DFT results

formula; space group; case; theory; remark; result
wurtzite CdS; P63mc; La on Cd's site; HSE06 + a hydrogenic model with r2SCAN's band mass; "less sure for a partly filled d or f shell; this method missed its lab check"; "transition level above valence band (+1/0) 2.20 eV; transition level below conduction band (+1/0) 0.03 eV"
gaseous YH2(NH2); -; name: amidodihydridoyttrium; binary-encounter-Bethe (BEB) theory on Hartree-Fock orbitals with an ωB97M-V threshold; "not checked against measurements; Hartree-Fock's electronic state may differ from DFT's"; "total electron-impact ionization cross section at 70 eV 8.49 Å²; total electron-impact ionization cross section at 100 eV 8.03 Å²; total electron-impact ionization cross section at 200 eV 6.17 Å²; total electron-impact ionization cross section at 500 eV 3.55 Å²; total electron-impact ionization cross section at 1000 eV 2.14 Å²"